Compound	Space group	Method	Computed direct gap Eg^dir [eV]	Density [g cm⁻³]	Energy relative to competing phases [meV atom⁻¹]
BiSb3O4F12	P1, no. 1	HSE06+D3	3.50	5.14	154